Within RPBE//rev-vdW-DF2, the reaction Ir(EtCp)(cod)* → Ir(cod)* + (EtCp)* on Ir(111) precovered with 0.6 (EtCp) per nm² (1.61 nm² cell, cod: 1,5-cyclooctadiene) (remark: a lower path, on which other bonds change too, may exist; the saddle is mainly another motion than the bond's breaking; it binds differently on the clean surface; the clean surface's value is doubtful) is found to have an ETS(covered) − ETS(clean), both relative to the gas phase of 0.44 eV.
Within rev-vdW-DF2, the HfI/HfSi(210) adsorption system (Si-terminated surface, crystal axes chosen so that b < c < a) (remark: this method missed its lab check) is found to have an energy of formation from Hf(s), HI(g) and H2(g) of -1.33 eV.
a single H atom inserted into amorphous Mo2C (in one cell, at the most stable site, with nearby atoms Mo 1.97, Mo 2.01, Mo 2.07, Mo 2.07, Mo 2.08, Mo 2.14 Å away) was studied in r²SCAN (remark: a learned potential made the glass), where its AIM charge of H equals -0.51 e, its H partial volume (approx.) equals 1.7 Å^3 and its greatest distance moved by a host atom (one of the molybdenum atoms) equals 0.09 Å.
An ordered monolayer of the carboxylic acid C11H5F17O2 (R-COOH → RCOO* + ½ H2, R = 1H,1H,2H,2H-perfluorodecyl) on bare Ru(0001) (2.65 molecules per nm², 1 per cell) was studied in rev-vdW-DF2 (remark: this kind of calculation missed its lab check; such tilts were far too large), where its tail tilt angle θ from the surface normal equals 51 °.
Within LAK ΔSCF on r²SCAN geometries, an In atom (neighbours O at 2.05, 2.15, 2.16, 2.21, 2.22 and 2.25 Å; nearest metal Ga at 3.01 Å) in non-crystalline InGaZnO4 formed by cooling at 3 kelvin per picosecond (defect-free, quenched sample 4) (remark: not checked against measurements; a learned potential made the glass) is found to have an In 3d binding energy relative to the average for indium in the defect-free film of -0.07 eV.
Within HISS, tin substituting for indium together with added hydrogen near the amorphous HfO2/amorphous In3GaZn2O8 interface (1.5 Å into the amorphous In3GaZn2O8 from interface 1) (remark: one site in one model; shallow levels aren't counted) is found to have an equilibrium trap charge state with EF at Ev of a-In3GaZn2O8 of 2 e and a q at EF = E_CBM of amorphous In3GaZn2O8 of 0.00 e.
Within HSE06 (partly with r²SCAN force constants) + T-matrix and Boltzmann transport, Ir on C's site in 3C-SiC (F-43m) (charge +1, no free-carrier scattering) (remark: the same calculation in r2SCAN missed its lab check on dopants that give free carriers; the defect's scattering is probably a little low; rough, as it's largely extrapolated to long waves; from a small supercell, whose images affect the defect strongly) is found to have a phonon heat conductivity for 1 × 10²¹ defects per cubic centimeter at 300 K of 41.1 W/mK.
The etch step HBr(g) → Br (on 1 Al) + H (on 1 O) (HBr splitting its H-Br bond, starting over Al and O) on a-Al2O3 with 7.2 F atoms/nm² (1.11 nm² cell) was studied in transition-state theory on rev-vdW-DF2//r²SCAN+rVV10 (remark: not checked against measurements; a lower path may exist; a surface atom is also pulled from its site; one patch of a glass that a learned potential made; the surface is metastable, as it has a lower form), where its log10(r/s⁻¹) for barrier crossing per vacant site from the gas at 1 Torr and 600 °C equals 4.2, its log10 of the elementary-step rate constant in s⁻¹ from the adsorbed state at T = 25 °C equals 7.2, its log10 of the elementary-step rate constant in s⁻¹ from the adsorbed state at T = 250 °C equals 9.7 and its log10 of the elementary-step rate constant in s⁻¹ from the adsorbed state at T = 600 °C equals 11.0.
Within PBEsol on HSE06 geometries, a Si dangling bond (backed by three Si, a centre of the Pb family) with N in place of the Si (charge 0; 1.1 Å into the Si from the interface; nearest its centre are N at 0.0 Å, Si at 1.8 Å and Si at 1.8 Å) in a stack of Si(001) with an overlayer of SiO2 (model 3) (remark: atoms' shifts narrowly missed their lab check; one small model of the interface) is found to have a defect-induced initial-state Si 2p binding-energy shift for one atom 1.8 Å from the defect center (lower-valued of 2 site types at that distance) of 0.51 eV, a defect-induced initial-state Si 2p binding-energy shift for one atom 1.8 Å from the defect center (higher-valued of 2 site types at that distance) of 0.82 eV, a defect-induced initial-state Si 2p core-level shift for one atom 1.9 Å from the defect center of 0.79 eV, a defect-induced initial-state O 1s core-level shift for one atom 2.7 Å from the defect center of 0.14 eV, a defect-induced initial-state O 1s core-level shift for one atom 3.0 Å from the defect center of 0.16 eV and a defect-induced initial-state Si 2p binding-energy shift averaged over 2 atoms 3.4 Å from the defect center (lower-valued of 2 site types at that distance) of -0.12 eV.
Ru(EtCp)2 adsorbed on bare Ta(110) (coverage 0.81 per nm², intact) was studied in rev-vdW-DF2 (remark: the same calculation in r2SCAN+rVV10 missed its lab check; partly dissociated, with a bond stretched by over 18%; at best metastable, as a reacted form is lower in r2SCAN+rVV10), where its adsorption energy, negative when adsorption is favourable equals -2.68 eV.
the gas-phase oxidative addition of N2H4 to MoCl4 to form Mo(NH2)2Cl4 was studied in transition-state theory with Eckart tunneling on r²SCAN-D4//ωB97X-D3(BJ) (remark: the same calculation in ωB97M-V missed its lab check on rates; needs a change of spin, so may be far slower; may be far slower at low pressure), where its log10 of the HPL rate coefficient (cm³ molecule⁻¹ s⁻¹) on the triplet PES at 100 °C equals -15.5, its log10 of the HPL rate coefficient (cm³ molecule⁻¹ s⁻¹) on the triplet PES at 200 °C equals -15.3, its log10 of the HPL rate coefficient (cm³ molecule⁻¹ s⁻¹) on the triplet PES at 300 °C equals -15.0 and its log10 of the HPL rate coefficient (cm³ molecule⁻¹ s⁻¹) on the triplet PES at 400 °C equals -14.8.
A nearest-neighbor P_Si–F_i pair in low quartz (silica) (charge +1, spin 1/2, about C1 symmetry) was studied in DD-PBE0 on HSE06 geometries (remark: HSE06, which gave the structure, may spread the hole too far), where its summed spin population Σρ(F) equals 0.00 electrons, its summed spin population Σρ(O) equals 1.01 electrons, its summed spin population Σρ(P) equals 0.00 electrons and its summed spin population Σρ(Si) equals -0.01 electrons.